Simulation summary

## TiTa2Mo3 (No. 123), neutral molybdenum vacancy (next to 8 Ta), 24-atom cell
PBEsol results
near-Fermi-level density of states (DOS, window half-width ≈ 0.4 eV): 1.131 states/eV per atom

## Zr4IrPt (No. 124), neutral platinum self-interstitial, 24-atom cell
vdW-DF-C09 results
remark: doubtful: the average over energy may be far from the value at the Fermi level itself, and can even change the other way
near-Fermi-level density of states (DOS, window half-width ≈ 0.4 eV): 1.037 states/eV per atom

## V3Te (No. 223)
PBEsol results
near-Fermi-level density of states (DOS, window half-width ≈ 0.4 eV): 0.646 states/eV per atom
Voigt–Reuss–Hill shear modulus: 109.1 GPa
E_Hill: 275.8 GPa
elastic stiffness constant C11: 365.0 GPa
elastic stiffness constant C12: 110.2 GPa
elastic stiffness constant C44: 98.31 GPa

## Au5InGe (P4/mmm), Si substituting for In, 1 in 4
PBEsol results
near-Fermi-level density of states (DOS, window half-width ≈ 0.4 eV): 0.323 states/eV per atom

## ScTeS (Cmcm), Cl substituting for Te, 1 in 12
PBEsol results
near-Fermi-level density of states (DOS, window half-width ≈ 0.4 eV): 0.345 states/eV per atom

## A15 Ta3Au (Pm-3n), Na substituting for Au, 1 in 8
HSE12s results
near-Fermi-level density of states (DOS, window half-width ≈ 0.4 eV): 0.899 states/eV per atom

## TiNb2Ru6Al3 (No. 71)
r²SCAN results
near-Fermi-level density of states (DOS, window half-width ≈ 0.4 eV): 0.478 states/eV per atom

## Ag6InAl (P4/mmm)
OFR2 results
near-Fermi-level density of states (DOS, window half-width ≈ 0.4 eV): 0.316 states/eV per atom

## tungsten (W) (No. 223), substitutional calcium impurity (12-fold site), 1 in 32
MS0 results
near-Fermi-level density of states (DOS, window half-width ≈ 0.4 eV): 0.541 states/eV per atom

## Cu3AsS4 (I-42m), Bi substituting for As, 1 in 4
r2SCAN+rVV10 results
near-Fermi-level density of states (DOS, window half-width ≈ 0.4 eV): 0.331 states/eV per atom

## Ge7Si4C3 (No. 160), neutral silicon vacancy (site 4 of 4), 42-atom cell
HSE06 results
near-Fermi-level density of states (DOS, window half-width ≈ 0.4 eV): 0.117 states/eV per atom

## TaPbSeS (No. 12)
SG4 results
near-Fermi-level density of states (DOS, window half-width ≈ 0.4 eV): 0.375 states/eV per atom